First-principles data

We ran SevenNet-l3i5 (machine-learned potential) on the hexagonal La2O3 (0001) surface (space group P-3m1) (12.1-Å-thick slab) and found that its surface energy per unit area is 0.63 J m-2.
We ran MACE-MPA-0 (machine-learned potential) on the zircon-type YVO4 (110) surface (7.5-Å-thick slab) and found that its surface energy per unit area is 0.85 J m-2.
We ran MACE-MPA-0 (machine-learned potential) on the NiAs-type TiS (10-10) surface (5.6-Å-thick slab) and found that its surface energy per unit area is 0.86 J m-2.
We ran DFT (r2SCAN) on the Zr2Ir (101) surface (space group I4/mcm) (6.4-Å-thick slab) and found that its surface energy per unit area is 1.89 J m-2.